Simulation summary

Q: What does GAM give for ScSF (space group P4/nmm) (remark: doubtful)?
A: The static εr is 31.

Task: estimate the DFT-PBEsol result for CaBr4 (space group P-1).
Answer: static εr 12

Q: What does DFT-PBEsol give for CdB2O4 (space group Cccm)?
A: The static εr is 11.

Task: estimate the DFT-r2SCAN result for AlGa3TiO8 (space group Cm) (5 GPa).
Answer: static εr 24

Task: estimate the DFT-PBEsol result for Al4P2AsSb (space group Pmm2) (remark: doubtful).
Answer: static εr 12

Task: estimate the DFT-r2SCAN result for Ba2CN2Br2 (space group C2/m) (-1% equibiaxial strain in (001)).
Answer: static εr 8

Task: estimate the DFT-r2SCAN result for orthorhombic BeSiN2 (space group Pna2_1).
Answer: static εr 8

Task: estimate the DFT-PBEsol result for AgLaO2 (space group P63/mmc).
Answer: static εr 31